LDA run on 1T-tantalum disulfide, Ti substitutional on Ta (Ti_{Ta}), 1/9 substitution (remark: doubtful: it includes the strain energy of another functional's geometry) finished: energy of substitution = -0.89 eV
HSE06 run on VW2Cr3 (P4/mmm), (110) surface, 6.3 Å film finished: mean density of states in a window of roughly ±0.2 eV centred on EF = 0.692 states/eV per atom
r2SCAN+SOC run on Hf2TiNbSi8 (C222), Sc substitutional on Hf (Sc_{Hf}), 1/8 substitution (remark: doubtful: it includes the strain energy of another functional's geometry) finished: energy of substitution = 0.44 eV
MACE-MPA-0 (machine-learned potential) run on PdAg4Zn5 (P4/mmm) finished: enthalpy of formation = -0.15 eV atom⁻¹
HSE06 run on AuCrTe2 (R-3m) finished: largest atomic spin magnetic moment = 3.263 Bohr magnetons
vdW-DF-C09 run on Ti2ZrMoSe3S5 (Cm) (remark: doubtful: it includes the strain energy of another functional's geometry) finished: enthalpy of formation = -1.33 eV atom⁻¹
r2SCAN run on orthorhombic PtSi (Pnma), (001) surface, 5.9 Å film finished: surface energy γ = 1.58 J m-2
HSE06 run on HgPbO3 (R-3), (11-20) surface, 5.8 Å film (remark: doubtful: it includes the strain energy of another functional's geometry) finished: surface energy γ = 0.45 J m-2